First-principles data

compound; space group; theory; heat of formation [eV per atom]
Ba2TiNbO6; P4/mmm; SevenNet-0 (machine-learned potential); -3.0